DFT results

1. TiN(100) (clean surface), reaction [CH3O]* + Mo(NtBu)2(NMe2)2 → NMe2* + [CH3O]Mo(NtBu)2(NMe2) (Mo(NtBu)2(NMe2)2 = bis(tert-butylimido)bis(dimethylamido)molybdenum) at a full inhibitor layer of trimethoxy(propyl)silane (bound by Si(nPr)(OMe)3 → SiC5H13O2* + CH3O*; 1.7 per nm²), less one molecule per cell,, surface cell area 1.78 nm², p = 10 Pa: transition-state theory on rev-vdW-DF2//r²SCAN+rVV10 (remark: not checked against measurements; from a constrained structure, not a true saddle; the constraint may raise the top; the products lie above the transition state; with estimated vibrations) Arrhenius parameter Ea for the rate constant from the adsorbed state at 250 °C 0.74 eV, log10(k/s⁻¹) from the adsorbed state at 250 °C 6.0, log10 of the reaction probability per surface collision at 250 °C -14.5
2. non-crystalline SiO2, one Kr atom, lowest-energy interstitial site of one cell, centre 3.57 Å from the nearest pristine host atom, shortest contact with the host Kr···O 3.58 Å, static configuration: r²SCAN+rVV10 (remark: a learned potential made the glass) net atomic charge on Kr (Bader) 0.01 e, maximum displacement d_max of any glass atom 0.01 Å, host strain energy 0.00 eV
3. amorphous In2O3, O atom (of a hydroxyl; neighbours In at 2.23 Å (which has 6 O), In at 2.28 Å (6 O), In at 2.29 Å (6 O); H at 0.986 Å; 0.99 Å from the defect) at interstitial H (charge +1; as a hydroxyl; nearest metals In at 2.9 Å, In at 2.9 Å, In at 2.9 Å, In at 3.1 Å and In at 3.1 Å): HSE06 on r²SCAN geometries (remark: such values missed their lab check; a learned potential made the glass) oxygen-17 quadrupolar coupling C_Q -5.44 MHz, quadrupolar asymmetry 0.26
4. amorphous InGaZnO4 (cooled at 270 K/ps), O atom (bonded to 1 In, 1 Ga and 1 Zn; 1.53 Å from the defect) at interstitial H (charge +1; as a hydroxyl; nearest metals In at 2.4 Å, In at 2.6 Å, Zn at 2.8 Å, Zn at 2.8 Å and Ga at 2.8 Å): r2SCAN (remark: such values missed their lab check; a learned potential made the glass) oxygen-17 quadrupolar coupling C_Q 2.00 MHz, quadrupolar asymmetry 0.47
5. WPt2 [Immm], r2SCAN structure, axes a < b < c: LAK + Boltzmann transport with a constant relaxation time (remark: the same calculation in r2SCAN missed its lab check on Hall coefficients for a constant mean free path; so anisotropic that a polycrystal's value can lie far from the mean) ordinary Hall coefficient R0 at 295 K in a weak field parallel to a (negative for electron-like carriers) 5.05 ×10⁻¹⁰ m³/C, ordinary Hall coefficient for B ∥ b and ωcτ ≪ 1 at 295 K (RH < 0 for electrons) 1.01 ×10⁻¹⁰ m³/C, RH (ordinary, B → 0, B ∥ c, T = 295 K, negative if electron-like) 1.71 ×10⁻¹⁰ m³/C, direction-averaged initial slope dρ_H/dB of the ordinary Hall resistivity at 295 K (negative if electron-like) 2.59 ×10⁻¹⁰ m³/C
6. gas-phase dissociative ionization e⁻ + SiH3(NEt2) → SiH3⁺ + NEt2 + 2 e⁻: CCSD(T)//ωB97X-D3(BJ) (remark: not checked against measurements) thermochemical reaction threshold ΔE(0 K) 11.88 eV
7. GaMe3 adsorbed on a free sheet of graphene, 0.77 intact molecules per nm²: rev-vdW-DF2//r²SCAN+rVV10 (remark: not checked against measurements) adsorbate binding energy Eb (more negative = stronger binding) -0.47 eV
8. gaseous GeF2I2, name: difluorodiiodogermane: B2GP-PLYP-D3(BJ)//ωB97X-D3(BJ) (remark: not checked against measurements; probably a little low, as the bonds to iodine come out too short) vertical EA 1.02 eV, anion vertical electron detachment energy (VEDE) 3.28 eV
9. Fd-3m Ge_(1−x)Si_x with x = 0.781% (3.4×10²⁰ substitutional Si atoms per cm³), non-SOC calculation, ordered array of neutral impurities, host at its undoped r2SCAN lattice constants, conduction band edge defined at L: TASK on r²SCAN geometries (remark: not checked against measurements) doping-induced valence band edge shift (aligned at the host cores) -0.005 eV, Bloch spectral weight of the VB edge 100 %, Si share of the VB edge 0.5 %, ΔEC on doping (host-core aligned) 0.001 eV, fraction of spectral weight preserved at the conduction band edge 100 %, Si share of the CB edge 0.6 %
10. amorphous In-Ga-Zn-O (In:Ga:Zn = 4:2:3), Ga atom (bonded to 4 O and 1 H; to 4 O without the defect; 1.87 Å from the defect) at an O vacancy holding two H (charge 0; as two H on metals; the missing O was bonded to 3 In and 1 Zn; nearest metals Zn at 2.1 Å, In at 2.2 Å, In at 2.3 Å, In at 2.5 Å and Zn at 3.1 Å): r2SCAN (remark: such values missed their lab check; a learned potential made the glass) ⁷¹Ga NMR quadrupolar coupling parameter C_Q -7.2 MHz, quadrupolar asymmetry 0.73
11. gaseous MgH(NH2), name: amidohydridomagnesium: binary-encounter-Bethe (BEB) theory on Hartree-Fock orbitals with an ωB97M-V threshold (remark: not checked against measurements) total cross section for ionization by electron impact at 70 eV 6.23 Å², total cross section for ionization by electron impact at 100 eV 5.82 Å², total cross section for ionization by electron impact at 200 eV 4.38 Å², total cross section for ionization by electron impact at 500 eV 2.48 Å², total cross section for ionization by electron impact at 1000 eV 1.48 Å²
12. missing O atom with H added, near the boundary of amorphous HfO2 on amorphous InGaZn4O7, depth in a-InGaZn4O7 = 0.6 Å, relative to interface 1: r2SCAN (remark: one site in one model; one charge is only metastable; the glass itself may hold the carrier; the passivant doesn't stay bonded at the defect; a nearby site is lower; a lower state of another sort isn't counted; includes a wider rearrangement of the stack; its depth differs with its charge; the same calculation in HSE06 missed its lab check) (+3/+1) charge transition level above the a-InGaZn4O7 VBM 2.20 eV